Simulation summary

We ran PET-OMAD-S (machine-learned potential) on ZnV2Ga4 (I4/mmm) (remark: doubtful: the cell is unstable against strain in DFT) and found that its stiffness matrix element C11 is 96.86 GPa, its stiffness matrix element C12 is 147.7 GPa, its stiffness matrix element C13 is 72.29 GPa, its stiffness matrix element C33 is 197.2 GPa and its stiffness matrix element C44 is 56.49 GPa. When MgCuZn2 (Cmmm) is calculated with DFT (r2SCAN), the D(E) averaged from about 0.2 eV below to about 0.2 eV above E_F is 0.295 states/eV per atom, the mean carrier speed at the Fermi energy is 11.38 10⁵ m/s, the directionally averaged bare plasma frequency is 9.064 eV and the direction-averaged resistivity scaling figure of merit (ρ_0λ) is 7.750 10⁻¹⁶ Ω m². When Pb5SnSe6 (P-3m1) is calculated with DFT (PBEsol) (remark: without LO-TO splitting), the highest phonon wavenumber at q = 0 (without LO–TO splitting) is 152 cm-1. We ran DFT (PBEsol) on Be4SeO3 (P-43m) (remark: doubtful) and found that its hole eff. mass (directional harmonic avg.) is 0.744 mₑ. When SrLaIr4Ge4 (Cmmm) is calculated with MACE-MPA-0 (machine-learned potential), the bulk modulus B_0 is 101 GPa. When Li2H4O2BrI (Pmm2) is calculated with HSE06+BSE, the n at 589 nm including e–h interaction is 1.936. When TaTi2Mo9 (Immm) is calculated with EAM (force field), the bulk modulus B_0 is 220 GPa. We ran GAM on CsNaS2 (Imm2) and found that its V/N is 39 Å³ per atom. We ran DFT-LDA on Rb2TeS2F4 (C2/m) (remark: doubtful: it includes the strain energy of another functional's geometry) and found that its ΔH_f is -1.8 eV per atom. We ran hybrid DFT (HSE06) on WMoO4 (Imm2) and found that its calculated energy gap is 0.0 eV. When Ce2Co2Si3Ge3 (C2) is calculated with SevenNet-l3i5 (machine-learned potential), the VRH shear modulus G is 40.21 GPa, the E_VRH is 107.9 GPa, the highest Gamma-point phonon wavenumber of the calculated cell is 436.8 cm-1, the mixing energy relative to CeCoGe3 and CeCoSi3 in the I4mm structure is 3.671 meV atom⁻¹, the Voigt-Reuss-Hill Poisson ratio ν_VRH is 0.342 and the longitudinal sound speed in the polycrystalline material is 4.945 km s⁻¹. We ran rVV10 on HfZrSnSe5Te (Cm) and found that its ΔH_f is -0.9 eV per atom. We ran MS-PBEl on MgZn2SeTe2 (P3m1) and found that its ΔH_f is -0.6 eV per atom. When TiCuZnGe (Pmmm) is calculated with hybrid DFT (HSE06), the polycrystalline shear wave velocity is 3.162 km s⁻¹ and the Debye temperature (elastic) is 431.0 K. When SrMg5 (P6/mmm) is calculated with PET-OMat-S (machine-learned potential), the stiffness matrix element C44 is 18.35 GPa, the Voigt-Reuss-Hill Poisson ratio ν_VRH is 0.245, the longitudinal sound speed in the polycrystalline material is 5.051 km s⁻¹, the polycrystalline shear wave velocity is 2.934 km s⁻¹ and the Debye temperature (elastic) is 320.1 K. We ran r2SCAN+D3(BJ) on HfZrSe2Te2 (P-3m1) (-1% biaxial strain in the (0001) plane) and found that its a is 3.806 angstrom, its c is 13.13 angstrom, its density ρ is 6.880 g/cm3, its average nearest-neighbor distance ⟨d_NN⟩ is 2.777 angstrom, its min. Hf–1NN distance is 2.681 angstrom and its maximum distance from Hf to its first-shell neighbors is 2.681 angstrom.